Computed values

compound; space group; system; functional; remark; result
Ir₄P₅N₃; P1; -; r2SCAN; doubtful: the gap is so narrow that the bands may be inverted; orientationally averaged effective hole mass (harmonic average) 0.283 m_0
Pt₂Sn (1 0 0); I4/mmm; 3.9 Å thin film; HSEsol; -; theoretical VBM–CBM gap 0.00 eV
SrCo₂N₂; I4/mcm; -; r2SCAN; -; "unit-cell parameter a 6.000 angstrom; unit-cell edge length c 8.312 angstrom; ρ_calc 5.183 g/cc; mean NN distance 1.993 angstrom; shortest nearest-neighbor distance 1.726 angstrom"
LuVO₄; C2/c; -; r2SCAN; -; "unit-cell parameter a 7.044 angstrom; cell length b 11.01 angstrom; unit-cell edge length c 4.982 angstrom"
SrCa₂O₃ (101̄0); P3̄m1; 12.0 Å thin film; PBEsol; -; electron affinity (EA) 2.33 eV
CdNiF4; Cmmm; (100) surface, 10.4 Å film; vdW-DF2; -; largest local magnetic moment (spin contribution) 1.698 μ_B
Pt2NiTe6; P-31m; -; BEEF-vdW; -; theoretical VBM–CBM gap 0.00 eV
ZrCuAl (112̄0); P6̄m2; 4.2 Å thin film; PBEsol; -; electronic DOS in a window of about ±0.4 eV centered on the Fermi energy 1.106 states/eV per atom
MgLaCuZn; F4̄3m; Au-on-Mg substitution (Au_{Mg}), 1-in-8 replacement; HSEsol; -; electronic DOS in a window of about ±0.4 eV centered on the Fermi energy 0.453 states/eV per atom
Zr₂NbAg; -; thin film exposing the (110) face, slab thickness of about 7 Å; HSE06; -; work function φ 4.14 eV
Ba2AuO2Cl; R-3m; Se substituting for Cl, 1 in 7; MACE-MPA-0 (machine-learned potential); -; substitutional energy 1.89 eV
Zr₄CN₃ (112̄0); P3̄m1; 8.0 Å thin film; r2SCAN+D3(BJ)-ATM; -; work function φ 3.62 eV
ZrNi2Si2; I4/mmm; (100) surface, 11.2 Å film; HSE06; -; theoretical VBM–CBM gap 0.00 eV
MgC₂; P4₂/mnm; Mo-on-Mg substitution (Mo_{Mg}), 1-in-16 replacement; r2SCAN; doubtful; largest local magnetic moment (spin contribution) 1.218 μ_B
Pb₄SnSeTe₄ (112̄0); R3̄m; 4.5 Å thin film; LDA; -; electron affinity (EA) 3.85 eV
CuAsO4; C2/c; N substituting for O (site 2 of 2), 3.12% N; TASK; -; "total magnetization of the cell 0.999 μ_B; largest local magnetic moment (spin contribution) 0.793 μ_B"
YMoO₃ (1 0 0); Pnma; 11.8 Å thin film; HSE06; not the ground state; IP 3.72 eV
CsThS₂F; P2₁/m; -; SOGGA; -; theoretical VBM–CBM gap 2.87 eV
Mg₅In (1 0 0); Amm2; 4.8 Å thin film; TM; doubtful: it includes the strain energy of another functional's geometry; γ_surf 0.94 J m-2
ZrMoGe (0 0 1); Pnma; 12.4 Å thin film; HSE06; -; theoretical VBM–CBM gap 0.00 eV
TaCo₈ (1 0 1); I4/mmm; 9.6 Å thin film; PET-OMat-S (machine-learned potential); -; γ_surf 2.60 J m-2
Ni2AuIn4; R-3m; -; PBEsol; -; bulk modulus B 95 GPa
LiTl₂TiCl₆ (101̄0); R3̄; 8.0 Å thin film; r2SCAN+rVV10; doubtful: the smearing may have much effect on the result; IP 4.75 eV
MgNiAu6; P4/mmm; neutral Mg-on-Au antisite (site 1 of 2), 32-atom cell; GAM; -; electronic DOS in a window of about ±0.4 eV centered on the Fermi energy 0.431 states/eV per atom
LiNbO3-type ZnSnO3; R3c; Re substituting for Sn, 1 in 8; HSE06; doubtful: it includes the strain energy of another functional's geometry; substitutional energy 1.22 eV
L12 VRh₃; -; Cr-on-vanadium substitution (Cr_{V}), 1-in-8 replacement; TASK; doubtful; "electronic DOS in a window of about ±0.4 eV centered on the Fermi energy 0.778 states/eV per atom; spin polarization P close to the Fermi level 12.24 %; total magnetization of the cell 2.959 μ_B; largest local magnetic moment (spin contribution) 3.343 μ_B"
Ba₃Si₂As₄ (0 0 1); C2/c; 9.7 Å thin film; PBEsol; -; γ_surf 0.39 J m-2
Ta₆PdRhPt₄; I4/mmm; -; r2SCAN; -; mean atomic volume 16.0 Å³/atom
ZrTi₂VN₄; F222; neutral vacant Ti site (Va_{Ti}) (site 2 of 2), 32-atom supercell; vdW-DF; -; "electronic DOS in a window of about ±0.4 eV centered on the Fermi energy 0.407 states/eV per atom; spin polarization P close to the Fermi level 1.52 %; total magnetization of the cell 0.488 μ_B; largest local magnetic moment (spin contribution) 1.609 μ_B"
CuAlSeTe; Cc; -; r2SCAN; -; mean atomic volume 24.4 Å³/atom
Ca₂Pt₄GaSn₃; P4̄m2; neutral interstitial Ca (Caᵢ), 30-atom supercell; PBEsol; -; electronic DOS in a window of about ±0.4 eV centered on the Fermi energy 0.416 states/eV per atom
MgZr₂N₃ (0 0 1); Pnma; 9.5 Å thin film; HSEsol; doubtful: it includes the strain energy of another functional's geometry; γ_surf 2.67 J m-2